Calculated properties

## rutile GeO2 (P42/mnm), Pt on Ge's site, charge +1, spin 1/2, about D2h symmetry, nucleus: Ge with 6 O at 1.85 to 1.92 Å, 3.48 Å from the atom with the most spin, mean of 4 alike
DFT-HSE06 results
quadrupole coupling eQVzz/h of ⁷³Ge: 15.8 MHz
field-gradient asymmetry η: 0.11
net spin on the atom (in its Voronoi cell): -0.002 electrons
net s spin on the atom (in its PAW sphere): -0.001 electrons
net p spin on the atom (in its PAW sphere): -0.002 electrons